KGaTe2 (space group I4/mcm) by DFT-r2SCAN => calculated min. direct gap 1.236 eV
MgTiIrGa (space group F-43m), on the lattice of MgTiIrAl by MS2 => calculated min. direct gap 1.151 eV
LiScNiSi (space group F-43m), +1.2% isotropic strain within the (001) plane by DFT-HSE06 => calculated min. direct gap 1.313 eV, strain energy 2.541 meV atom⁻¹, half-trace of the in-plane stress tensor (compression negative) 2.552 GPa
Ca2CN2F2 (space group P-3m1) by DFT (LDA) => calculated min. direct gap 3.846 eV
PbTe (space group P63/mmc), +0.8% uniaxial strain along [11-20] by DFT-HSE06 => calculated min. direct gap 0.480 eV, strain energy 0.257 meV atom⁻¹, σ (uniaxial, tension positive) 0.299 GPa; vs experimental value: unstrained PbTe (rocksalt, Fm-3m): smallest direct gap = 0.32 eV (300 K, direct)
Mg2ZnSe2Te (space group I-4m2), in the Cd2ZnSe2Te lattice by LMBJ => calculated min. direct gap 2.698 eV
TiGeO4 (space group C2/m) by DFT-PBEsol => calculated min. direct gap 3.118 eV
ordered Cd0.5Hg0.25Zn0.25Se0.75S0.25 (space group Pmm2), +2.4% isotropic strain within the (001) plane by DFT-HSE06 => calculated min. direct gap 1.171 eV, strain energy 4.825 meV atom⁻¹, half-trace of the in-plane stress tensor (compression negative) 1.190 GPa
Au3NbSe2Te2 (space group Cmm2) by DD-r²SCANH => calculated min. direct gap 1.944 eV
BaSrTe2O6 (space group R-3) by HISS => calculated min. direct gap 5.785 eV, harmonic average of the effective mass of holes over crystal directions 1.908 m_e, GH 22.76 GPa, E_Hill 59.19 GPa, elastic stiffness coefficient c11 106.1 GPa, elastic stiffness coefficient c12 42.50 GPa
AlSiP (space group R3m) by DFT-HSE06 => calculated min. direct gap 2.645 eV
Cd2HgZn3Te6 (space group P3m1) by GLLB-SC => calculated min. direct gap 0.873 eV
ordered Ga0.5Al0.5As (space group Pmm2) by DFT-HSE06 => calculated min. direct gap 2.018 eV
ordered Hf0.8Zr0.2S1.2Se0.8 (space group P3m1) by HSEsol => calculated min. direct gap 1.969 eV
Ba2SrAl2As4 (space group C2/m) by HSE03 => calculated min. direct gap 0.741 eV
LiAgPb2Cl6 (space group R3) by DFT-HSE06 => calculated min. direct gap 4.725 eV